Simulation summary

OFR2 predicts that IrNbSi (No. 189) has a heat of formation of -0.77 eV atom⁻¹. DFT-PBEsol gives PbGa3Ba4 (No. 25) a heat of formation of -0.43 eV atom⁻¹. DFT-r2SCAN predicts that Ni8RhTi2 (No. 12) has a heat of formation of -0.29 eV atom⁻¹. DFT (LDA) gives ScSi2 (No. 141) (remark: doubtful: it includes the strain energy of another functional's geometry) a heat of formation of -0.46 eV atom⁻¹. MS0 gives InBi (P2/m) (P2/m order with 50% unlike pairs) (remark: doubtful: it includes the strain energy of another functional's geometry) a heat of formation of 0.03 eV atom⁻¹. r²SCAN+SOC predicts that Hf2ScN3 (No. 164) has a heat of formation of -2.04 eV atom⁻¹. DFT-r2SCAN predicts that AgNi3Ti8 (No. 123) has a heat of formation of -0.23 eV atom⁻¹. WC predicts that ScY4P5 (No. 87) (remark: doubtful: it includes the strain energy of another functional's geometry) has a heat of formation of -1.65 eV atom⁻¹.